First-principles data

| formula | case | functional | remark | result |
|---|---|---|---|---|
| the reaction cyclo[CH(O)CHCHCHCHCH]* → C6H6* + O* on Mo(321) | - | rev-vdW-DF2 | not checked against measurements | reaction energy E$_{rxn}$, non-interacting separate adsorbates -1.57 eV |
| step in which adsorbed CH$_3$C(C)CC(CH)CH$_2$ and adsorbed O react to give adsorbed CH$_2$C(C)CC(CH)CH$_2$ and adsorbed OH on Ru(10$\bar{1}$5) | - | rev-vdW-DF2 | not checked against measurements | reaction energy E$_{rxn}$, non-interacting separate adsorbates 0.01 eV |
| bare Co(0001) | reaction MoO2Cl* → MoO2* + Cl* (further dissociation; following MoO2Cl2 → MoO2Cl* + Cl*; the grafted Mo is bonded to four Co of the surface), 0.84 nm² cell | RPBE//r2SCAN+rVV10 | not checked against measurements | energy change of the reaction 0.76 eV |
| H-covered Ge(110) surface, apart from the reacting sites | reaction Br* + H* → HBr(g) (recombinative desorption) at two bonded surface atoms (Ge-Br and Sn-H), 1.36 nm² simulation cell | r2SCAN+rVV10 | not checked against measurements | energy change of reaction, final state = separated products 1.84 eV; surface reaction energy excluding product desorption 1.54 eV; desorption energy of the gaseous product 0.30 eV |
| reaction Ni(cyclo[C(CHCH3)CHCHCHCH])* → Ni* + cyclo[C(CHCH3)CHCHCHCH]* on Ni-terminated δ-Ni2Si(100) (axes b < a < c) | - | RPBE//rev-vdW-DF2 | this method puts whole depositions too far uphill | reaction energy E$_{rxn}$, non-interacting separate adsorbates 0.48 eV |
| reaction Ir(EtCp)* + O* → Ir* + cyclo[C(CH2CH3)(O)CHCHCHCH]* on Ir(211) | - | optB88-vdW//rev-vdW-DF2 | this method puts whole depositions too far uphill | reaction energy E$_{rxn}$, non-interacting separate adsorbates 0.97 eV |
| breakdown of RhH(CO) already adsorbed on rhodium (111) into RhH* and CO* | - | rev-vdW-DF2 | this method puts whole depositions too far uphill | reaction energy E$_{rxn}$, non-interacting separate adsorbates 0.13 eV |
| the reaction B2* → 2 B* on Al/Ir-terminated IrAl(110) | - | optB88-vdW//rev-vdW-DF2 | not checked against measurements | reaction energy E$_{rxn}$, non-interacting separate adsorbates -0.78 eV |
| Si(111), with one H on each top Si atom | etch step Cl(g) → Cl (on the site's own Si), with the surface's Si-Si (the named bond) parted (the first reaction of Cl• near the Si-Si back bond of (*Si)2SiCl2; once the site has reacted with 1 HCl), 1.15 nm² cell | HSE06-D3(BJ)//r2SCAN+rVV10 | not checked against measurements; the path was followed in a higher electronic state; without the halogen atom's spin-orbit coupling | reaction energy from the separated reactants to the product -1.69 eV |
| elementary step N$_2$_ads → 2 N_ads at the Al-terminated RuAl(100) surface | - | rev-vdW-DF2 | not checked against measurements | reaction energy E$_{rxn}$, non-interacting separate adsorbates -0.50 eV |
| SiBrN(CH$_3$)$_2$* → SiN(CH$_3$)$_2$* + Br* on the Si-terminated C54-TiSi$_2$(111) surface | - | optB88-vdW//rev-vdW-DF2 | not checked against measurements | reaction energy E$_{rxn}$, non-interacting separate adsorbates 0.30 eV |
| SiOCH, modeled as methylated amorphous SiO$_2$ with 2.8 Si-CH$_3$ and 1.4 OH per nm² | reaction O-H* + WCl5 → O-WCl4* + HCl, 1.45 nm² periodic slab model | rev-vdW-DF2//r2SCAN+rVV10 | not checked against measurements; one patch of a glass that a learned potential made; the slab may have a lower form | energy of the adsorbed products relative to the separated reactants -0.50 eV; ΔE$_{rxn}$ (separated reactants → separated products) -0.36 eV; desorption energy of the gaseous by-product 0.14 eV |